DFT results

According to PBE+D3(BJ), a sheet of BiIr2NbS8 in Pmn21 (2 layers) has a cleavage energy of 0.5 J/m².
At the DFT-LDA level, a sheet of 4H-SnS2 in P63mc (1 layer) shows a cleavage energy of 0.2 J/m².
According to PBE+D3(BJ), a sheet of BiSbSe3 in R3m (2 layers) has a cleavage energy of 0.4 J/m².
According to r²SCAN+D3(BJ)+SOC, a 2D sheet of Hf₂S₃Se in Cm (1 layer) has a cleavage energy of 0.3 J/m².
According to rev-vdW-DF2, a sheet of PbSnI6 in R3 (2 layers) has a cleavage energy of 0.2 J/m².
According to PBE+D3(BJ), a 2D sheet of Ta₂PdS₆ in C2/m (2 layers) has a cleavage energy of 0.5 J/m².
According to PBE+D3(BJ), a sheet of As in Cmce (2 layers) has a cleavage energy of 0.7 J/m².
At the r²SCAN+rVV10 level, a 2D sheet of C in Fmmm (2 layers) shows a cleavage energy of 0.4 J/m².
At the r²SCAN+D3(BJ) level, a 2D sheet of Hf₂Sn₂S₃Se₅ in Cm (2 layers) shows a cleavage energy of 0.3 J/m².
At the DFT-LDA level, a sheet of GeBiSbSe4 in R3m (2 layers) shows a cleavage energy of 0.4 J/m².
At the DFT-LDA level, a sheet of GeSb2Se2Te2 in R3m (2 layers) shows a cleavage energy of 0.4 J/m².
At the PBE+D3(BJ) level, a 2D sheet of 1T-SnSe₂ (4 layers) shows a cleavage energy of 0.4 J/m².
At the r²SCAN+D3(BJ) level, a sheet of In4Se3S in C2/m (1 layer) shows a cleavage energy of 0.2 J/m².
At the PBE+D3(BJ) level, a sheet of Y2C2IBr in Cm (2 layers) (remark: doubtful) shows a cleavage energy of 0.2 J/m².
At the DFT-LDA level, a 2D sheet of CrOBr in Pmmn (2 layers) shows a cleavage energy of 0.2 J/m².
According to PBE+D3(BJ), a 2D sheet of SnZnSe₂ in R3m (3 layers) has a cleavage energy of 0.4 J/m².
According to PBE+D3(BJ), a sheet of InGaS2 in R3m (1 layer) has a cleavage energy of 0.3 J/m².
According to r²SCAN+D3(BJ), a 2D sheet of Hf₃Se₅S in P31m (2 layers) has a cleavage energy of 0.3 J/m².
At the PBE+D3(BJ) level, a 2D sheet of VSe₂ in P3̄m1 (1 layer) (remark: not the ground state) shows a cleavage energy of 0.6 J/m².
According to PET-OMat-S+D3(BJ) (machine-learned potential), a 2D sheet of WMoS₂Se₂ in Cm (2 layers) has a cleavage energy of 0.6 J/m².
At the PBE+D3(BJ) level, a 2D sheet of InVSe₄ in P2/m (1 layer) shows a cleavage energy of 0.5 J/m².
According to DFT-LDA, a 2D sheet of MoSeTe in P3m1 (1 layer) has a cleavage energy of 0.3 J/m².
According to PBE+D3(BJ), a 2D sheet of Al₂SeS in R3m (2 layers) has a cleavage energy of 0.3 J/m².
At the r²SCAN+D3(BJ)-ATM level, a 2D sheet of NbSnS₄ in P2/m (2 layers) shows a cleavage energy of 0.3 J/m².
According to PBE+D3(BJ), a 2D sheet of Fe₂SeTe in P4/nmm (3 layers) has a cleavage energy of 0.6 J/m².
According to PET-OMAD-S+D3(BJ) (machine-learned potential), a 2D sheet of GaSe in P6̄m2 (2 layers) has a cleavage energy of 0.5 J/m².
According to GGA-PBEsol, a sheet of SnPtS2Se2 in Pm (3 layers) (remark: doubtful: it includes the strain energy of another functional's geometry) has a cleavage energy of 0.2 J/m².
At the PBE+D3(BJ) level, a 2D sheet of Bi₂Te₃ in R3̄m (2 layers) shows a cleavage energy of 0.5 J/m².
According to rev-vdW-DF2, a sheet of alpha-GeSe in Pnma (3 layers) has a cleavage energy of 0.5 J/m².
According to DFT-LDA, a 2D sheet of ZrSnSe₄ in P2/m (2 layers) has a cleavage energy of 0.3 J/m².
According to DFT-LDA, a 2D sheet of Sb₂Te₃ in R3̄m (2 layers) has a cleavage energy of 0.4 J/m².
At the GGA-PBE level, a 2D sheet of Sb₂Se₂Te in R3m (1 layer) (remark: doubtful: it includes the strain energy of another functional's geometry) shows a cleavage energy of 0.0 J/m².